Simulation summary

TlBiF$_6$ in R-3m by HSE06 hybrid DFT => calculated band gap 3.99 eV
NaCr$_2$O$_4$ in Imma by r2SCAN+U => calculated band gap 0.00 eV
YbScAs$_2$ in R-3m by HSE06 hybrid DFT => calculated band gap 0.00 eV
NaLaAlF$_7$ in P2$_1$ by r2SCANh => calculated band gap 8.94 eV